DFT results

Compound, System, Theory, Remark, Stable charge q for EV ≤ EF ≤ EC of Si [e]
P on Si's site near the interface of SiO2 on Si(001) (model 3), 3.4 Å into the Si from interface 1, TASK, one site in one model; shallow levels aren't counted, 1
Si on Al's site near the interface of Al2O3 on Si(001), "7.1 Å into the amorphous Al2O3 from interface 2, the lower (001) face of Si against Al2O3, at a site bonded to 5 O", DFT-HSE06, one site in one model; shallow levels aren't counted; includes a wider rearrangement of the stack, 1
oxygen vacancy near the HfO₂/Si(001) interface, "1.1 Å into the amorphous HfO2 from interface 1, the upper (001) face of Si against HfO2", DFT-r2SCAN, one site in one model; shallow levels aren't counted, 0.00
near-interface B–H complex (B on the Si site) in Si₄O₅N₂/Si(001), 7.7 Å into the Si from interface 1, HISS, one site in one model; shallow levels aren't counted, 0.00